DFT results

Within r2SCAN+rVV10, the etch step (*O)2SiCl2 + HF(g) → (*O)SiCl2F + *OH (HF breaking the Si-O back bond; once the site has reacted with 1 HCl) on α-cristobalite SiO2(101) surface with a coverage of 4.9 Cl/nm² (1.63 nm² cell) is found to have a Si-F distance at the transition state (a bond that the reaction forms) of 1.89 Å, a O-H distance at the transition state (a bond that the reaction forms) of 1.12 Å, a fluorine–hydrogen separation in the transition state for the bond that breaks of 1.24 angstrom, a silicon–oxygen separation in the transition state for the bond that breaks of 1.77 angstrom and a lower limit on the imaginary-mode frequency ν_i at the saddle point of 560 cm-1.

Within r2SCAN+rVV10, the etch step (*N)(*O)2SiF + HF(g) + HF(g) → (*N)(*O)SiF2 + *OH + HF(g) (HF breaking the Si-O back bond, with a second HF as the proton's relay) on amorphous Si2N2O with 1.7 NH2, 3.4 OH and 3.4 NH per nm² (at the Si that starts bonded to F at 1.59, O at 1.62, O at 1.62 and N at 1.70 Å, whose 1.62 Å bond breaks, 1.18 nm² cell) (remark: one patch of a glass that a learned potential made; one site of one small amorphous model; the surface is metastable, as it has a lower form) is found to have a Si-F distance at the transition state (a bond that the reaction forms) of 2.04 Å, a F-H distance at the transition state (a bond that the reaction forms) of 1.17 Å, a O-H distance at the transition state (a bond that the reaction forms) of 1.00 Å, a transition-state F-H bond length, shorter of the two bonds broken of 1.10 angstrom, a transition-state F-H bond length, longer of the two bonds broken of 1.59 angstrom and a silicon–oxygen separation in the transition state for the bond that breaks of 1.75 angstrom.

Within r2SCAN+rVV10, the etch step (*Si)2(*SiH)Si• + CF4(g) → (*Si)2(*SiH)SiF + CF3(g) (the dangling bond taking F from CF4) on dimerized Si(100)-(2×1) with one terminal Si-H bond per dimer atom (1.18 nm² cell) is found to have a Si-F distance at the transition state (a bond that the reaction forms) of 2.03 Å, a fluorine–carbon separation in the transition state for the bond that breaks of 1.70 angstrom and a lower limit on the imaginary-mode frequency ν_i at the saddle point of 682 cm-1.

The etch step (*N)2(*NH)SiF + HF(g) + H2O(g) → (*N)(*NH)SiF2 + *NH + H2O(g) (HF breaking the Si-N back bond (to *N), with H2O as the proton's relay) on a-Si3N4 (4.3 F nm⁻², 4.3 NH nm⁻²) (at the Si that starts bonded to F at 1.59, N at 1.69, N at 1.80 and N at 1.84 Å, whose 1.80 Å bond breaks, 1.16 nm² cell) was studied in r2SCAN+rVV10 (remark: one patch of a glass that a learned potential made; one site of one small amorphous model; the surface is metastable, as it has a lower form), where its Si-F distance at the transition state (a bond that the reaction forms) equals 1.77 Å, its O-H distance at the transition state (a bond that the reaction forms) equals 1.01 Å, its N-H distance at the transition state (a bond that the reaction forms) equals 1.55 Å, its fluorine–hydrogen separation in the transition state for the bond that breaks equals 1.50 angstrom, its oxygen–hydrogen separation in the transition state for the bond that breaks equals 1.09 angstrom and its silicon–nitrogen separation in the transition state for the bond that breaks equals 1.91 angstrom.